Q: What does r2SCAN+rVV10 shifted to the HSE06 gap give for Ca5GaCl5 (space group #12)?
A: The theoretical onset above band gap is 0.22 eV, the onset of direct absorption at 10 per μm is 1.47 eV, the direct absorption at 589 nm is 27 per μm and the efficiency of an ideal solar cell 0.5 μm thick by direct absorption is 25.9 %.

Task: estimate the r2SCAN+rVV10 shifted to the HSE06 gap result for CsHoCdTe3 (space group #63) (remark: 4f levels left out).
Answer: theoretical onset above band gap 0.15 eV, onset of direct absorption at 10 per μm 2.96 eV, direct absorption at 589 nm 0.00 per μm and efficiency of an ideal solar cell 0.5 μm thick by direct absorption 13.6 %

Q: What does r2SCAN+U shifted to the HSE06 gap give for UMoO4 (space group Cmmm)?
A: The theoretical onset above band gap is 0.57 eV, the onset of direct absorption at 10 per μm is 3.32 eV, the direct absorption at 589 nm is 1.2 per μm and the efficiency of an ideal solar cell 0.5 μm thick by direct absorption is 16.2 %.

Q: What does r2SCAN+rVV10 shifted to the HSE06 gap give for RbMg4BiSb2 (space group #123)?
A: The theoretical onset above band gap is 0.87 eV, the onset of direct absorption at 10 per μm is 2.53 eV, the direct absorption at 589 nm is 2.8 per μm and the efficiency of an ideal solar cell 0.5 μm thick by direct absorption is 12.1 %.

Q: What does r2SCAN+rVV10 shifted to the HSE06 gap give for CeCuBr6 (space group #12)?
A: The theoretical onset above band gap is 0.19 eV, the onset of direct absorption at 10 per μm is 2.11 eV, the direct absorption at 589 nm is 8.9 per μm and the efficiency of an ideal solar cell 0.5 μm thick by direct absorption is 20.2 %.

Q: What does r2SCAN shifted to the HSE06 gap give for MgP2 (space group #33)?
A: The theoretical onset above band gap is 0.27 eV, the onset of direct absorption at 10 per μm is 3.07 eV, the direct absorption at 589 nm is 0.00 per μm and the efficiency of an ideal solar cell 0.5 μm thick by direct absorption is 13.5 %.

Task: estimate the r2SCAN+rVV10 shifted to the HSE06 gap result for Ra2Ca2Bi2O (space group #139).
Answer: theoretical onset above band gap 0.02 eV, onset of direct absorption at 10 per μm 2.22 eV, direct absorption at 589 nm 9.3 per μm and efficiency of an ideal solar cell 0.5 μm thick by direct absorption 29.1 %

Q: What does r2SCAN+rVV10 shifted to the HSE06 gap give for RbVP2S7 (space group C2)?
A: The theoretical onset above band gap is 0.05 eV, the onset of direct absorption at 10 per μm is 3.54 eV, the direct absorption at 589 nm is 0.00 per μm and the efficiency of an ideal solar cell 0.5 μm thick by direct absorption is 7.1 %.